DFT results

We ran DD-RSH-CAM on interstitial Mg in monoclinic HfO2 (space group P21/c) (remark: the carriers may be the host's own; a lower state may be missing; a further charge may be stable; this method missed its lab check) and found that its most positive stable charge state is 2 e and its lowest stable charge state q is 0.00 e.
When La on Zn's site in ZnInGaO4 (space group R3m) is calculated with HSE06 (remark: a further charge may be stable; this method missed its lab check), the most positive stable charge state is 1 e and the lowest stable charge state q is 0.00 e.
We ran r2SCAN with HSE06 band edges on substitutional Gd on the Zr site (Gd_Zr) in ordered Hf0.5Zr0.5O2 (space group P-1, #2) (ordered alloy) (remark: this method missed its lab check) and found that its most positive stable charge state is 1 e and its lowest stable charge state q is -1 e.
When interstitial Zn in alpha-quartz GeO2 (space group P3121) is calculated with DD-RSH-CAM (remark: a further charge may be stable; a lower state may be missing; this method missed its lab check), the most positive stable charge state is 2 e and the lowest stable charge state q is 0.00 e.